First-principles data

LDA (VWN) run on La₃RuSn [Pm3̄m], at a pressure of 4 GPa finished: electronic density of states near the Fermi level (within about 0.2 eV) = 0.578 states/eV per atom
HSE06 run on Cs₂Rb₂HgSb₂ [R3̄m], -2% (0001) biaxial strain finished: εzz (z normal to the (0001) plane) = 0.888 %
HISS+SOC run on La₃In₂Ga [P3̄m1] finished: computed band-gap energy = 0.00 eV
HSE06+D3 run on C₇H₇BrN₂S [P1̄], at a pressure of 2 GPa finished: average electron effective mass = 2.24 m_0
LDA run on HfTa₂Zn₃ [P4/mmm] finished: mean atomic volume = 15.6 Å^3/atom
r²SCAN run on Cr₂NiAu [P4/mmm] finished: mean atomic volume = 14.1 Å^3/atom
PBEsol+DMFT run on MnPd4 [P-1] finished: maximum PM-phase persistent d-shell moment = 4.141 Bohr magnetons, max. d-shell μ_inst = 4.213 Bohr magnetons
PBEsol run on In₂Al₃N₅ [C2/m], +2% (001) biaxial strain finished: mean atomic volume = 10.4 Å^3/atom
r2SCAN0 run on BaAgBiS₃ [P2₁/m] finished: computed band-gap energy = 2.83 eV
HSE06 run on BaCu₂TiS₄ [I222], at a pressure of 4.5 GPa finished: longest S–neighbour distance in the first coordination sphere = 2.245 Å, ΔV/V0 = -10.31 %
PBEsol run on Cu₃TaSe₄ [I4̄2m] finished: mean atomic volume = 21.3 Å^3/atom
HSE06 run on Pd₃Cu₃Ga₂ [Pmmm] (remark: without LO-TO splitting) finished: top zone-centre optical mode = 227 1/cm
r²SCAN run on HfZr₂Pt₂NiAl₃ [Imm2] finished: mass density = 9.683 g/cm³, avg. NN distance rNN = 2.612 Å, lattice parameter a = 7.064 Å, b-axis length = 12.22 Å, lattice constant c = 7.080 Å
HSE06 run on Nb2MoRu [Fm-3m] finished: ΔEf = -0.38 eV atom⁻¹
PET-OMat-S (machine-learned potential) run on GdCdAsO [P4/nmm], -0.8% biaxial strain in the (001) plane finished: ΔE vs. the undeformed cell = 1.035 meV atom⁻¹, average in-plane stress (tensile positive) = -1.113 GPa
LDA run on Li₉BiSb₂ [Immm], -0.75% (001) biaxial strain finished: orientationally averaged effective hole mass (harmonic average) = 0.255 m_0